We ran rVV10 on rhombohedral ZrSe<sub>2</sub> (zirconium diselenide) (space group #166) (remark: doubtful: the gap is so narrow that the bands may be inverted) and found that its conduction-band effective mass is 0.38 m_e. We ran r2SCAN+rVV10 on Ni2AuAgSn4 (space group C2/m) and found that its D(E) averaged from about 0.2 eV below to about 0.2 eV above E<sub>F</sub> is 0.416 states/eV per atom.